Simulation summary

## pristine Cu(111), surface Cu atom (bonded to 9 Cu, and to F of the adsorbate; 0.1 Å above the adsorbate-free surface's top heavy atom; one of 7 alike) beside the adsorbed product of the step MoF6 → MoF5* + F*, coverage 1.14 per nm²
RPBE ΔSCF on r²SCAN+rVV10 geometries results
remark: its lab check passed, but had no case like this; may be in another magnetic state; the product may have lower forms
Cu 2p3/2 core-level binding energy relative to EF (calibrated against one experimental peak): 932.13 eV
Cu 2p3/2 core-level shift with respect to the substrate line: -0.68 eV